First-principles data

Compound; Symmetry; Case; Theory; Remark; IP [eV]; lab value
La5PSb4; I4/mmm; (100) surface plane, 9.0 Å film; HSEsol; -; 3.68; -
ThIrBi; F-43m; (110) surface plane, 9.6 Å film; r2SCAN; -; 3.54; -
CdZn2Te3; Imm2; (010) surface, 6.6 Å film; vdW-DF2; -; 5.51; -
Cs2BeO2; C2/m; (010) surface plane, 11.7 Å film; HSE06; -; 3.68; -
BaCuSb; P63/mmc; (11-20) surface plane, 6.8 Å film; r²SCAN+D3(BJ); -; 3.55; -
Mg2AgInS4; Cm; (010) surface, 8.1 Å film; HSEsol; -; 6.42; -
Mg2Zn3S4Te; R3m; (11-20) surface plane, 7.9 Å film; r2SCAN; -; 5.91; -
Tl2ReCl2Br4; C2/m; (110) surface, 11.5 Å film; r2SCAN; not the ground state; 6.11; -
InGa2As2Sb; Cm; (010) surface plane, 6.3 Å film; WC; -; 4.86; -
Li2ZnSiS4; I-4; (100) surface plane, 11.1 Å film; r2SCAN; -; 6.56; -
TlInSe; -; (100) slab, about 11 Å thick (on the ordered crystal's own axes), with Cs for the outermost Tl; LDA; -; 2.36; -
KAuO2; Cmcm; (100) surface plane, 10.8 Å film; r²SCAN+D4; -; 3.95; -
In2GeSTe2; I4mm; (100) surface plane, 8.4 Å film; HSE06; doubtful: this k-mesh is coarse for a metal; 4.58; -
AcCN2F; P21/m; (010) surface plane, 10.3 Å film; PBEsol; -; 4.54; -
Cu2HfS2Se; C2/m; (001) surface plane, 6.6 Å film; PBEsol; -; 4.38; -
RbK2OsO4; I-4m2; (100) surface, 6.3 Å film; r2SCAN; -; 3.20; -
wurtzite GaP; P63mc; (11-20) surface, 7.7 Å film; r2SCAN; -; 5.78; GaP (F-43m): ionisation energy 5.86 eV
SrMgZn2F8; Cmmm; (010) surface, 10.6 Å film; r²SCAN+D3(BJ); -; 7.63; -
ScSbTe3; Pnma; (010) surface plane, 8.4 Å film; HSE06; -; 5.39; -
Cs2MoOF5; -; (100) film, about 10 Å thick ({110} on the underlying cubic axes), with Cl for the outermost F; HSE06; -; 6.60; -
layered LiRhO2; -; (11-20) surface plane, 9.1 Å film; r2SCAN; -; 4.39; -
monoclinic wolframite-type CuWO4; P2/c; (001) surface plane, 10.0 Å film; r2SCAN; not the ground state; 7.69; -
RbK3Na2As2; P3m1; (11-20) surface, 13.3 Å film; HLE16; -; 2.76; -
Cs2MgCl4; I4/mmm; (100) surface plane, 7.6 Å film; HSE06; -; 6.43; -